According to r2SCAN with semicore states, an O atom (bonded to 2 In and 1 Ga at 1.83 to 2.10 Å) in amorphous In-Ga oxide (In:Ga = 1:2) (defect-free, quenched sample 8) (remark: such values missed their lab check; a learned potential made the glass) has a ¹⁷O C_Q of 5.90 MHz.